formula & system & theory & remark & result \\
\hline
α-cristobalite SiO2(101) with a single-silanol density of 4.9 nm⁻² & gain peak (mostly the skeletal bend at C bonded to three C and N) in the infrared difference spectrum (after less before, reacting groups only, field normal to the surface, 20 cm-1 line width) of the step O-H* + Mo(NtBu)2(NMe2)2 → O-Mo(NtBu)2(NMe2)* + HNMe2, 1.6 nm² cell & r2SCAN+rVV10 & not checked against measurements; the product may have lower forms & gain in integrated IR intensity per cell, taken as that of one line of matching height 16 km/mol \\
InAs (F-43m) at a substitutional B doping level of 5.6×10²⁰ cm⁻³ (In-site dopant fraction x = 3.12%) & periodic array of neutral dopants, at the undoped r2SCAN+rVV10 lattice, no spin-orbit coupling & DFT-r2SCAN & not checked against measurements & number of mobile carriers per dopant in the bands of the host 0.00 \\